First-principles data

Calculations on polar orthorhombic (Pca21) ZrO2 with La on 6.25% of the cation sites and Ta on 6.25% of the cation sites (clamped to the polar phase's (001) plane at -2% biaxial strain, in its own lowest orientation, one quasi-random Zr28La2Ta2O64 cell) with r²SCAN+rVV10 (remark: not checked against measurements) yield a shortest cell edge in the pseudocubic setting of 4.995 Å, a bpc (apc ≤ bpc ≤ cpc) of 5.185 Å and a pseudocubic long-axis length of 5.312 Å. With PBEsol, we obtain for the polar Pca2₁ phase of HfO2 with 6.25 cat.% Sc and compensating vacancies on 1.56% of O sites (clamped to the polar phase's (111) plane at +2% biaxial strain, in its own lowest orientation, one quasi-random Hf30Sc2O63 cell) (remark: not checked against measurements) a shortest cell edge in the pseudocubic setting of 5.055 Å, a bpc (apc ≤ bpc ≤ cpc) of 5.090 Å and a pseudocubic long-axis length of 5.264 Å.